Task: estimate the r²SCAN result for BiAuO3 (Pbcm, no. 57).
Answer: shear modulus 36 GPa and Young's modulus of elasticity 95 GPa